Computed values

Within r2SCAN+U, the (112) surface plane of Cr2 Cu1 Ni1 O8 (C2/m, #12) (O-terminated, with 2 O beneath) is found to have an atom-projected moment m of the Ni atoms closest to the surface of 1.64 μB and an atom-projected moment m of the Cu atoms closest to the surface of 0.61 μB.
The (111) surface of L12 TiZn3 (Pm-3m) (ending in TiZn3 over TiZn3) was studied in r²SCAN, where its atom-projected moment m of the Ti atoms closest to the surface equals 1.33 μB.